DFT results

According to AM05, Hᵢ× in FrNaH₂ [P4/nmm, tetragonal] (pure-element reservoirs, 32-atom supercell) (remark: doubtful: it includes the strain energy of another functional's geometry) has a formation energy of 2.16 eV.

At the hybrid DFT (HSE06) level, EuFCl(100) [P4/nmm, tetragonal] (8.0 Å thick film) shows an ionization potential of 3.74 eV.